Computed values

film of W(110) on thortveitite-type Y$_{2}$Si$_{2}$O$_{7}$(110) by r2SCAN+rVV10 with HSE06 band edges -> n-SBH 1.94 eV
fcc Pt(100)/tetragonal BaTiO$_{3}$(100) Schottky contact by r2SCAN+rVV10 with HSE06 band edges (remark: this method failed a lab check: a barrier's change between two metals on one substrate) -> n-SBH 0.432 eV, p-SBH 2.85 eV